Calculated properties

Mg-Zr co-doped wurtzite GaN with 16.7% Mg and 16.7% Zr on the cation sites, +2% biaxially strained (0001) film, disorder represented by a single Ga$_{32}$Mg$_8$Zr$_8$N$_{48}$ SQS, concerted polarization flip through the flat-layered hexagonal structure / r2SCAN+rVV10 / volume per cation site (at the transition state) 23.11 Å³ / c/a ratio (at the transition state) 1.416 / calculated band gap (at the transition state) 1.65 eV
the reactant complex of the gas-phase reaction Ru(cyclo[CHCHCHCHN])(EtCp) + Si(OH)3(Si(OH)3) → Ru(Si(OH)3)(EtCp) + Si(OH)3(cyclo[NCHCHCHCH]), singlet; second reactant: a molecular model of an oxygen vacancy, which is an Si-Si bond; surface modeled: silica / ωB97M-V//ωB97X-D3(BJ) (remark: not checked against measurements) / enthalpy at 298 K relative to the separated reactants -57.5 kJ/mol
an N vacancy with added H near the interface of pseudomorphic Al0.25Ga0.75N on GaN(0001), 1.0 Å into the Al0.25Ga0.75N from interface 1, the Ga face, (0001), of GaN against Al0.25Ga0.75N / HISS (remark: one site in one model; a metastable level in HSE06; the passivant doesn't stay bonded at the defect; its depth differs with its charge; the same calculation in HSE06 missed its lab check) / transition level above valence band of GaN (+4/+3) 1.05 eV
a C dangling bond (backed by three Si) with added O near the interface of SiO2 on the polar faces of 4H-SiC, 1.0 Å into the 4H-SiC from interface 2, the C face, (000-1), of 4H-SiC against SiO2 / HISS (remark: one site in one model; the site was built around H, so may be tight; a lower structure may be missing; the passivant also bonds to other atoms; not checked against measurements) / binding energy (positive if bound) relative to a free O atom (charge -1 before and after) 3.62 eV / binding energy (positive if bound) relative to a free O atom (Fermi level at the CBM of 4H-SiC) 3.62 eV
Ru(C2H5)Cp(CO)2 adsorbed on Ru(10-15) precovered with 1.8 (Cp) per nm², slab area 1.69 × 10⁻¹⁴ cm² per cell / rev-vdW-DF2 (remark: this method missed its lab check on clean surfaces) / adsorption energy (negative if bound) -3.13 eV
gas-phase dissociative ionization e⁻ + AlMe2(SMe) → AlMe2 + SMe⁺ (rearranged) + 2 e⁻ / CCSD(T)//ωB97X-D3(BJ) (remark: not checked against measurements) / thermochemical threshold energy at 0 K 11.85 eV
rhombohedral antimony(III) telluride (space group R$\bar{3}$m, No. 166), Sb-site Ca / HSE06 + a hydrogenic model with r2SCAN's band mass (remark: an unsure finite-size correction; spin-orbit coupling matters here, and is left out; this method missed its lab check) / transition level above valence band (0/-1) 0.00 eV / transition level below conduction band (0/-1) 0.47 eV
alpha-aluminum oxide (space group R$\bar{3}$c, No. 167), O-site N paired with a vacant O site, charge +3, C2 symmetry, local vibrational mode: the only one / r2SCAN (remark: its lab check passed, but had no case like this) / isotope shift of the harmonic wavenumber (¹⁵N in place of ¹⁴N at the defect's N) -28.0 cm-1